α-Al₂O₃(0001) (initially bare) at a coverage of 0.7 HCl/nm², 1.37 nm² supercell / r2SCAN+rVV10 / ⟨q_Bader⟩, added H, CN_O = 1 0.62 e / mean H-O bond length for added H bonded to 1 O 0.970 Å
a-InGaZnO₄, O atom (bonded to 2 Ga and 1 Zn; 2.62 Å from the defect) at an O vacancy (charge +2; the missing O was bonded to 1 In, 1 Ga and 2 Zn; nearest metals Zn at 1.9 Å, Ga at 2.4 Å, Zn at 2.5 Å, In at 2.6 Å and Ga at 3.4 Å) / r2SCAN (remark: such values missed their lab check; a learned potential made the glass; includes a lasting rearrangement of the glass) / ¹⁷O quadrupolar coupling constant C_Q 4.06 MHz / electric-field-gradient (EFG) asymmetry η 0.51
anatase TiO2 with 2 In for Ti and 1 Mo for Ti in 8 formula units, lowest arrangement found, stress-free, space group P1 / r2SCAN+rVV10 (remark: not checked against measurements) / ⟨Ti–X⟩ bond length 1.939 Å / shortest Ti–X bond (X = any bonded atom) 1.839 Å / effective coordination number (ECoN) of Ti 5.7 / maximum displacement d_max of Ti from its ideal site 0.33 Å / ⟨In–X⟩ bond length 2.132 Å / shortest In–X bond (X = any bonded atom) 2.048 Å
α-GaN, interstitial fluorine next to interstitial fluorine, charge -1, spin 1/2, about Cs symmetry, nucleus: F with 1 Ga at 1.92 Å, part of the defect, 2.28 Å from the atom with the most spin, mean of 2 alike / PBEsol on HSE06 geometries (remark: in a test radical the isotropic part was over 25% off the all-electron value) / isotropic part of the fluorine-19 hyperfine coupling 112 MHz / b(¹⁹F) in A∥ = a + 2b 82.9 MHz
La-Ni-Sn compound LaNiSn₂ (space group Cmcm, No. 63), crystal structure from r2SCAN, cell edges a, c, b in order of increasing length / r2SCAN / Sharvin conductance per unit area through the (001) plane 0.458 ×10¹⁵ S/m² / Sharvin conductance per unit area through the (100) plane 0.432 ×10¹⁵ S/m² / Sharvin conductance per unit area through the (010) plane 0.336 ×10¹⁵ S/m² / Sharvin conductance per unit area through the (110) plane 0.431 ×10¹⁵ S/m² / Sharvin conductance per unit area through the (101) plane 0.440 ×10¹⁵ S/m² / Sharvin conductance per unit area through the (011) plane 0.456 ×10¹⁵ S/m²
HfCl₄/α-cristobalite SiO₂(101), single-silanol density 4.9 nm⁻², adsorbed without dissociation, 0.61/nm² / RPBE-D3//r2SCAN+rVV10 (remark: the same calculation in r2SCAN+rVV10 missed its lab check) / binding energy to the surface (negative if bound) -0.65 eV
N-doped amorphous Ga-Zn-O (one N_O, Ga:Zn = 1:5), O site with Ga–O = 1.82 Å and Zn–O = 1.96, 2.02, 2.38 Å before defect formation / DD-PBE0 (remark: a learned potential made the glass; not checked against measurements, and a related check on crystals missed; one site in one model) / incorporation energy of ½N₂ into the O vacancy (initial charge 0, final charge -1, Fermi energy at the CBM, negative if exothermic) -0.38 eV / incorporation energy of ½N₂ into the O vacancy (initial charge +2, final charge -1, Fermi energy at the CBM, negative if exothermic) -2.77 eV
reaction Ru(chd)* + O* → Ru(cyclo[CH2CHCHCHCHCH])* + OH* on Ru(10-11), chd: 1,3-cyclohexadiene / harmonic transition-state theory on rev-vdW-DF2 (remark: this method missed its lab check on barriers) / log10 k_fwd (s⁻¹ per site, unit coverages) at 200 °C 1.5 / log10 k_fwd (s⁻¹ per site, unit coverages) at 300 °C 3.6 / log10 k_fwd (s⁻¹ per site, unit coverages) at 400 °C 5.1 / lg(k_rev/s⁻¹) at 300 °C, site-normalised, unit coverages 2.6
beta-Si₃N₄, boron-on-silicon substitution next to a phosphorus-on-silicon substitution, charge +1, spin 1/2, about C1 symmetry, nucleus: N with 3 Si at 1.74 Å, 2.83 Å from the atom with the most spin / PBEsol on HSE06 geometries / a_iso(¹⁴N) 3.73 MHz / dipolar hyperfine coupling T of ¹⁴N (A∥ = A_iso + 2T) 4.90 MHz / ¹⁴N nuclear quadrupole coupling constant -1.37 MHz / Voronoi spin population of the atom 0.093 electrons
CH₃CH(CH₃)O* → CH₃C(CH₃)O* + H* on C49 TiSi₂(021) (Si-terminated, a < c < b setting) / harmonic transition-state theory on r2SCAN+rVV10//rev-vdW-DF2 (remark: the same calculation in rev-vdW-DF2 missed its lab check on barriers; the surface itself rearranges) / lg(k_rev/s⁻¹) at 300 °C, site-normalised, unit coverages 3.9
single Mo adatom on F-terminated Si(111) (one F per surface Si atom) / r2SCAN+rVV10 (remark: this method missed its lab check on barriers; the adatom is metastable, as it's lower once it enters or rearranges the surface; it may sink or react before it hops; functionals disagree on its spin; an idealized termination) / lowest hopping diffusion barrier 1.201 eV
gaseous FeF(CO)3, name: tricarbonylfluoroiron / binary-encounter-Bethe (BEB) theory on Hartree-Fock orbitals with an ωB97M-V threshold (remark: not checked against measurements; Hartree-Fock's electronic state may differ from DFT's; a ground state's spin is unsure) / electron collisional ionisation rate coefficient in a Maxwellian plasma with kT_e = 2 eV 2e-16 m³/s / electron collisional ionisation rate coefficient in a Maxwellian plasma with kT_e = 3 eV 1.3e-15 m³/s / electron collisional ionisation rate coefficient in a Maxwellian plasma with kT_e = 5 eV 8.4e-15 m³/s / electron collisional ionisation rate coefficient in a Maxwellian plasma with kT_e = 10 eV 5.2e-14 m³/s